First-principles data

ZrNCl [R-3m]
functional: rev-vdW-DF2
directional harmonic mean hole mass ⟨1/m_h*⟩⁻¹: 0.941 m_e

Zn2PI [R3m], two-dimensional crystal, 2-layer slab
functional: PBE+D3(BJ)
directional harmonic mean hole mass ⟨1/m_h*⟩⁻¹: 0.176 m_e

AlRhTa2O8 [Imm2]
functional: DFT (PBE)
remark: doubtful
directional harmonic mean hole mass ⟨1/m_h*⟩⁻¹: 1.549 m_e

GeH [P-3m1], sheet, 3 layers
functional: DFT-LDA
directional harmonic mean hole mass ⟨1/m_h*⟩⁻¹: 0.099 m_e

Sc5InN6 [C2/m]
functional: r2SCAN meta-GGA
directional harmonic mean hole mass ⟨1/m_h*⟩⁻¹: 0.391 m_e

LaScNb2O8 [I-4]
functional: DFT (PBEsol)
directional harmonic mean hole mass ⟨1/m_h*⟩⁻¹: 1.694 m_e

calcium molybdate (CaMoO4) [I4_1/amd]
functional: DFT (PBE)
remark: doubtful
directional harmonic mean hole mass ⟨1/m_h*⟩⁻¹: 8.269 m_e

Al6Ga2P7Sb [Cm]
functional: DFT (PBE)
directional harmonic mean hole mass ⟨1/m_h*⟩⁻¹: 0.292 m_e
formation energy referenced to the Cm phases of Ga8P7Sb and Al8P7Sb: 1.535 meV per atom

Na8Tl2Cl7FBr2 [Pm]
functional: DFT (PBEsol)
directional harmonic mean hole mass ⟨1/m_h*⟩⁻¹: 1.232 m_e
formation energy referenced to the R-3m phases of Na4TlCl4Br and Na4TlF4Br: 8.928 meV per atom

ordered AlSe0.5S0.5, two-dimensional crystal
functional: DFT-LDA
remark: doubtful
directional harmonic mean hole mass ⟨1/m_h*⟩⁻¹: 2.894 m_e

ordered Cd0.5Zn0.25Hg0.25S0.25Se0.75 [Pm]
functional: DFT (PBEsol)
remark: doubtful: the gap is so narrow that the bands may be inverted
directional harmonic mean hole mass ⟨1/m_h*⟩⁻¹: 0.080 m_e

HfZr2SnO8 [I-4]
functional: PW91
directional harmonic mean hole mass ⟨1/m_h*⟩⁻¹: 1.545 m_e